DFT results

1. lutetium dodecaboride (LuB12) (Fm-3m): HISS density of states within about 0.4 eV of the Fermi level 0.061 states/eV per atom